Boltzmann equation in r²SCAN+rVV10 run on HgZn2Te3 in Cc finished: ratio of coherence conductivity κc to total lattice thermal conductivity κL at 300 K (BTE with the r2SCAN functional) = 6.01 %, κL,max/κL,min at 300 K (r2SCAN, BTE) = 1.28, minimum over directions of the lattice thermal conductivity κl at 300 K from r2SCAN Boltzmann transport = 1.46 W/mK, average phonon broadening relative to mode frequency at 300 K from the BTE with the r2SCAN functional = 2.42 %, r²SCAN+rVV10 κl,avg at T = 300 K = 1.69 W/mK